## molybdenum disilicide (space group P6222, no. 180), (10-11) cleavage, C40 structure, split-layer cut (one plane's atoms distributed over both sides), symmetric Si termination
r2SCAN results
remark: r2SCAN probably overstates the clean faces' magnetism; treated as a metal, though r2SCAN gives it a small gap; this cut was chosen for its relaxed work, and a flat one may break fewer bonds
cohesive stress at a rigid separation of 0.15 Å: 19.7 GPa
cohesive stress at a rigid separation of 0.3 Å: 30.8 GPa
cohesive stress at a rigid separation of 0.45 Å: 35.5 GPa
cohesive stress at a rigid separation of 0.55 Å: 36.2 GPa
cohesive stress at a rigid separation of 0.6 Å: 36.0 GPa
cohesive stress at a rigid separation of 0.8 Å: 32.7 GPa

## SiH3 adsorbed on Co/Si-terminated CoSi(100) precovered with 0.6 iPr-dad per nm², 1.56 nm² cell, iPr-dad: 1,4-diisopropyl-1,4-diazabutadiene
RPBE//rev-vdW-DF2 results
remark: the same calculation in rev-vdW-DF2 missed its lab check on clean surfaces
formation energy with SiH4(g) and H2(g) as reference states: -0.72 eV

## H_i defect in amorphous In-Ga-Zn oxide, cation ratio In:Ga:Zn = 2:1:3, simulation cell of 162 atoms, sample ID 3
HISS + transition-state theory with r²SCAN prefactors results
remark: a learned potential made the glass; the activation energy is too high, to judge by measurements
log10 of the pre-exponential factor of the diffusion coefficient in cm²/s, q = +1, from 100 to 400 °C: -0.8

## GaN(0001) with 0.75 ML OH and 0.25 ML H2O together capping every top Ga atom, Al atom (in C2H6Al; bonded to 2 C, and to 2 O of the surface) of the adsorbed product of the step O-H* + AlMe3 → O-AlMe2* + CH4, adsorbed at an areal density of 0.95/nm²
PBEsol ΔSCF on r²SCAN+rVV10 geometries results
remark: not checked against measurements; the slab has an unscreened polarization field; the surface is metastable, as it has a lower form; the product may have lower forms
core-level shift (CLS) of Al 2p3/2 relative to aluminum coordinated to 3 C in the free AlMe3 molecule: -1.19 eV

## amorphous indium-zinc oxide (5:1 In:Zn), O atom (bonded to 4 In; 3.23 Å from the defect) at interstitial H (charge +1; as a hydroxyl; nearest metals In at 2.6 Å, In at 2.8 Å, In at 2.9 Å, In at 2.9 Å and In at 3.1 Å)
HSE06 on r²SCAN geometries results
remark: such values missed their lab check; a learned potential made the glass
¹⁷O NMR quadrupolar coupling parameter C_Q: 1.91 MHz

## W(001)/orthorhombic Hf0.5Zr0.5O2/W(001) stack, W atom (bonded to 1 H at 1.79 Å, 1 O at 2.27 Å and 7 W at 2.64 to 3.28 Å; bonded to the added H; in the electrode's outer plane that the polarization points towards) at interstitial H (1.4 Å outside the electrode's outer plane that the polarization points towards) in a stack
PBEsol ΔSCF on r²SCAN geometries results
remark: atoms' shifts narrowly missed their lab check; one small model of the interface
Fermi-level-referenced W 4f7/2 binding energy (calibrated with one measured line): 30.87 eV
W 4f core-electron binding energy (CEBE) minus its mean inside the electrode without the defect: -0.17 eV
initial-state part of ΔE_B(W 4f) w.r.t. the mean E_B of interior electrode sites with the defect absent: -0.02 eV
screening contribution to the W 4f binding-energy shift, referenced to the average inside the electrode of the defect-free stack: -0.15 eV

## amorphous mixed oxide of indium, gallium and zinc in the atomic proportions 1:4:1, O atom (neighbours Ga at 1.83 Å (which has 4 O), Ga at 1.85 Å (4 O), In at 2.24 Å (5 O); 2.34 Å from the defect) at an O vacancy (charge +2; the missing O was bonded to 2 Ga and 1 Zn; nearest metals Ga at 2.1 Å, Ga at 2.4 Å, Ga at 2.8 Å, Ga at 3.0 Å and Zn at 3.2 Å), 1 eV broadening, energies calibrated against the measured ZnO peak
r²SCAN with a full core hole results
remark: such values missed their lab check; a learned potential made the glass
E_onset (O K-edge, σ = 0.25 Mb): 532.40 eV
center of gravity of the O K-edge absorption from 528 to 548 eV: 538.33 eV
X-ray absorption peak energy E_p (O K edge, 1st of 2 peaks): 533.6 eV
O K-edge XAS peak position (peak 2 of 2): 537.8 eV

## C2H2 adsorbate on Al/Cu-terminated η2-CuAl(001) slab (axes b < c < a)
rev-vdW-DF2 results
minimum adsorbate–surface C–Al distance: 2.00 Å
length of the C–H bond in the adsorbed state: 1.10 Å
C–C bond distance in the adsorbate: 1.35 Å

## monoclinic hafnium oxide (space group P21/c, no. 14), complex formed by a substitutional Sc impurity at the Hf site and a substitutional N impurity at the O site, charge -1, spin 1/2, on the O site with 4 Hf at a mean 2.20 Å, about C1 symmetry, nucleus: O with 4 Hf at 2.12 to 2.29 Å, 2.61 Å from the atom with the most spin
r²SCAN on HSE06 geometries results
remark: this charge is never the stable one
Voronoi spin population of the atom: 0.027 electrons

## an O vacancy in amorphous In-Mg oxide (In:Mg = 5:1)
DD-PBE0 results
remark: a learned potential made the glass; not checked against measurements
standard deviation over sites of the lowest single-hop vacancy migration barrier, charge +2: 0.30 eV

## reaction Ir(cod)(Cp)* → Ir(cyclo[CCHCHCHCH])(cod)* + H* on Ir(211) precovered with 7.7 O per nm², 1.82 nm² cell, cod: 1,5-cyclooctadiene
harmonic transition-state theory on r²SCAN+rVV10//rev-vdW-DF2 results
remark: the same calculation in rev-vdW-DF2 missed its lab check on clean surfaces' barriers; the barrier may be too low, as DFT didn't follow the whole path; may be too fast, as any rise to the separated fragments isn't counted
log10 k_f(200 °C) in s⁻¹: 8.2
log10 k_f(300 °C) in s⁻¹: 9.0
log10 k_f(400 °C) in s⁻¹: 9.5

## Ni(CH2CHCH2)2(g) + 17 O3(g) → Ni(s) + 6 CO2(g) + 17 O2(g) + 5 H2O(g)
ωB97M(2) with measured sublimation enthalpies results
remark: the same calculation in ωB97M-V missed its lab check
ΔH(298 K) of reaction: -68.71 eV

## the aqueous half-reaction [GeF3(OH)2]⁻ + 2 H⁺ + 2 e⁻ ⇌ [GeF3]⁻ + 2 H2O
LC-ωPBE-D3(BJ)/SMD//B3LYP-D4 with no outer waters results
remark: the same calculation in ωB97M-V/SMD missed its lab check; the method's mean absolute error on like measurements is 0.44 V
standard reduction potential vs. SHE: -0.14 V

## dissociation of adsorbed Si2Cl6 into 2 SiCl3* on the Si-terminated (111) surface of C54-TiSi2 precovered with 3.7 N(CH3)2 nm⁻², simulation cell of 1.36 nm² in the surface plane
RPBE//rev-vdW-DF2 results
remark: only an estimate, as no saddle converged; the clean surface's value is doubtful; it binds differently on the clean surface
ΔΔE_TS (covered − clean, each vs. gas phase): 0.76 eV

## hafnium carbide (space group Fm-3m, no. 225), Ag impurity, chemical potentials bounded by the elemental phases or spontaneous vacancy formation, competing compounds not considered
PBEsol on r²SCAN geometries results
remark: the same calculation in r2SCAN missed its lab check; this route is in doubt
activation energy for Hf-vacancy-mediated diffusion at equilibrium under Hf-rich conditions, referenced to the most stable site: 14.49 eV
equilibrium activation energy Q for diffusion via Hf vacancies in the C-rich limit, measured from its lowest-energy site: 10.83 eV

## amorphous indium-gallium oxide (1:5 In:Ga), O atom (bonded to 2 In and 1 Ga; 3.79 Å from the defect) at an O vacancy (charge +2; the missing O was bonded to 3 Ga; nearest metals Ga at 2.2 Å, Ga at 2.6 Å, Ga at 2.9 Å, Ga at 3.1 Å and Ga at 3.1 Å)
r2SCAN results
remark: not checked against measurements; a learned potential made the glass; without the cell's charged background, about 0.2 eV higher per unit of positive charge; with the core hole its sign may differ
ΔE_B(O 1s, initial state) with respect to the pristine-film O average: -0.04 eV
initial-state chemical shift of the O 1s XPS binding energy from the same atom's defect-free value: -0.03 eV

## gaseous Li(MeCp), name: (methylcyclopentadienyl)lithium
binary-encounter-Bethe (BEB) theory on Hartree-Fock orbitals with an ωB97M-V threshold results
remark: this method missed its lab check
maximum total EI cross section: 16.0 Å²

## cubic indium oxide, substitutional B impurity at the In site, boron relaxed away from the ideal C2 indium position, +2 charged defects at 1×10²⁰ per cm³, scattering by free carriers omitted
HSE06 (partly with r²SCAN force constants) + T-matrix and Boltzmann transport results
remark: the same calculation in r2SCAN missed its lab check on dopants that give free carriers
κ_lat at 300 K with the defects modeled as pure mass disorder: 12.2 W/(m K)

## niobium disilicide (space group P6222, no. 180), vacancy-mediated Pd diffusion, replacing silicon, with a silicon-site vacancy as its partner
RPBE on r²SCAN geometries results
remark: not checked against measurements
vacancy–solute binding energy, positive for attraction: 0.32 eV

## NiCl* on Al/Ni-terminated NiAl(110) precovered with 3.2 CH3CH(CH2)CH3/nm², simulation cell of 0.94 nm² in the surface plane
RPBE//rev-vdW-DF2 results
remark: the same calculation in rev-vdW-DF2 missed its lab check on clean surfaces
energy of formation from Ni(s), HCl(g) and H2(g): -0.13 eV
change in adsorbate binding energy from the clean surface (positive = weakened, negative = strengthened): 0.09 eV

## CH2CHC* → CHCHC* + H* on Rh(100)
harmonic transition-state theory on optB88-vdW//rev-vdW-DF2 results
remark: the same calculation in rev-vdW-DF2 missed its lab check on barriers
log10 k_f(200 °C) in s⁻¹: 5.8
log10 k_f(300 °C) in s⁻¹: 7.0
log10 k_f(400 °C) in s⁻¹: 7.9
log10(k_rev/s⁻¹) at 300 °C, per site at unit coverages: 7.6

## isolated Zn(ads) at step B (triangular microfacet) of Hf(0001)
r²SCAN+rVV10 results
remark: this method missed its lab check on barriers; the slab's magnetism may be an artefact
migration barrier on the upper terrace, by hopping: 0.216 eV
diffusion barrier for hopping along the lower step edge: 0.524 eV
E_a for step descent by hopping (initial state at the upper step edge): 0.725 eV
Ehrlich–Schwoebel barrier for hopping (step-descent saddle energy minus terrace saddle energy): 0.527 eV
step-down diffusion barrier via atomic exchange, relative to the upper-edge site: 0.664 eV
E_ES (exchange), descent saddle relative to terrace saddle: 0.465 eV

## clean rutile SnO2(110) surface, etch step CH2F2(g) → CH2F (on 1 O and 1 Sn) + F (on 1 Sn) (CH2F2 breaking its C-F bond), periodic slab with a lateral area of 1.29 nm²
transition-state theory on RPBE//r²SCAN+rVV10 results
remark: not checked against measurements; sensitive to the slab's thickness
log10 reaction rate (s⁻¹ per free site, from gas, 1 Torr, 25 °C): -17.8
log10 reaction rate (s⁻¹ per free site, from gas, 1 Torr, 250 °C): -9.7
log10 reaction rate (s⁻¹ per free site, from gas, 1 Torr, 600 °C): -5.2

## β-silicon nitride (space group P63/m, no. 176), complex formed by a N monovacancy and a substitutional Ge impurity at the Si site, ground-state configuration in each charge state
DD-r²SCAN results
remark: not checked against measurements
lowest principal value of the defect elastic dipole, q = -1, Fermi energy at the valence-band maximum (expansion positive): -10.6 eV
P_2 (principal elastic dipole components ordered P_1 ≤ P_2 ≤ P_3, positive = expansive), q = -1, E_F = E_VBM: -1.7 eV
largest principal elastic dipole component, q = -1, Fermi level referenced to and set at the VBM (positive sign for lattice dilation): 17.3 eV